Computed values

1. the reaction HCOOH* → CHOH* + O* on Ir(111) precovered with 3.1 acac per nm², 1.61 nm² cell, acac: acetylacetonate: harmonic transition-state theory on optB88-vdW//rev-vdW-DF2 (remark: the same calculation in rev-vdW-DF2 missed its lab check on clean surfaces' barriers; the layer rearranges into a lower form than its reference; the layer has a lower arrangement that the search missed; counts from the reactant's rearranged layer; the top may be too high, as its layer is in a higher form than the reactant's; the search may have missed a lower arrangement of the layer) log10 of the forward rate constant in s⁻¹ at 200 °C -8.7, log10 of the forward rate constant in s⁻¹ at 300 °C -5.4, log10 of the forward rate constant in s⁻¹ at 400 °C -3.0, log10 kb (s⁻¹ per site, unit coverages) at 300 °C 6.9
2. reaction MoCp(CO)* → Mo(CO)* + (Cp)* on Mo(111): harmonic transition-state theory on optB88-vdW//rev-vdW-DF2 (remark: the same calculation in rev-vdW-DF2 missed its lab check on barriers; an adsorbate's ring lies on the surface, and has nearly left its metal) log10 of the forward rate constant in s⁻¹ at 200 °C 5.4, log10 of the forward rate constant in s⁻¹ at 300 °C 6.7, log10 of the forward rate constant in s⁻¹ at 400 °C 7.6